Calculated properties

We ran r²SCAN on Ga₄TeSeS₂ (#38) and found that its volume is 23.9 Å³/atom. When InBiS2 (P-6m2) (at 1.5 GPa) is calculated with PET-OMat-S (machine-learned potential), the volume is 28.6 Å³/atom. When Sn₂GeSiO₈ (#65) is calculated with SevenNet-l3i5+D3(BJ) (machine-learned potential), the volume is 10.5 Å³/atom. When In₆PAs₅ (#8) ((100) in-plane biaxial strain of -1.5%) is calculated with MACE-MPA-0 (machine-learned potential), the energy relative to the unstrained cell is 2.395 meV/atom and the mean in-plane stress, positive in tension is -0.887 GPa. When B11 ZrAg is calculated with LAK, the density of states within about 0.2 eV of the Fermi level is 0.565 states/eV per atom and the mean Fermi velocity is 4.595 10⁵ m/s. We ran r²SCAN on AgCd2CCl (P4/mmm) and found that its lattice constant a is 4.557 Å, its lattice constant c is 4.437 Å, its density is 6.850 g/cm³, its mean distance to the nearest neighbour is 2.435 Å, its shortest distance from Ag to its first shell of neighbours is 2.219 Å and its longest distance from Ag to its first shell of neighbours is 2.219 Å. When ScPb2TaO6 (Amm2) (+3.6% biaxial strain in the (010) plane, other dimensions held) is calculated with HSE, the calculated band gap is 3.97 eV. When ZrTiO4 (P21) (-1.5% uniaxial strain along [010]) is calculated with LDA (remark: doubtful), the hole mass (harmonic mean over directions) is 1.593 m_e.